Calculated properties

When a freestanding (110)-oriented tetragonal Hf<sub>0.5</sub>Zr<sub>0.5</sub>O<sub>2</sub> (P42/nmc) thin film with a thickness of 4 cation layers (indexed on a 3.6 × 3.6 × 5.2 Å cell, Hf and Zr in alternate planes, in-plane lattice relaxed, with areas as cut, bare, held to its symmetry) is calculated with r²SCAN+rVV10 (remark: not checked against measurements; keeps its phase only while its symmetry is held), the E<sub>surf</sub> (mean of both faces) is 2.32 J/m2, the energy above the bulk monoclinic (P21/c) polymorph is 1044.1 meV per cation and the absolute difference in E<sub>vac</sub> between the top and bottom surfaces is 0.00 eV.

We ran r²SCAN+rVV10 on a polar o-phase (Pca21) HfO<sub>2</sub> (010) film with 3 layers of metal ions and vacuum on both sides (polar axis c, bare) (remark: not checked against measurements; it may have no barrier to the lower form; only metastable) and found that its E<sub>surf</sub> (mean of both faces) is 2.67 J/m2, its energy above the bulk monoclinic (P21/c) polymorph is 1507.2 meV per cation, its ΔE above the lowest-energy configuration found for the same film is 452 meV per cation and its absolute difference in E<sub>vac</sub> between the top and bottom surfaces is 0.23 eV.

We ran LDA on r²SCAN+rVV10 geometries on a free-standing (010) film of 6 cation layers cut from polar orthorhombic (Pca21) ZrO2 (polar axis c, with 1 × (O replaced by 2 F) on each face per 27 Å² cell) (remark: not checked against measurements) and found that its E<sub>surf</sub> (mean of both faces, relative to the crystal and free HF and H2O at 0 K) is 0.40 J/m2, its relative energy (references: monoclinic P21/c bulk, free HF and free H<sub>2</sub>O, 0 K) is 151.0 meV per cation, its energy of the uncleaved crystal above the bulk monoclinic phase (space group P21/c) is 40.1 meV per cation, its total-energy change per oxygen atom of the bare film replaced by 2 F, with uptake of HF and release of H<sub>2</sub>O (exothermic if negative) is -2.563 eV and its absolute difference in E<sub>vac</sub> between the top and bottom surfaces is 0.00 eV.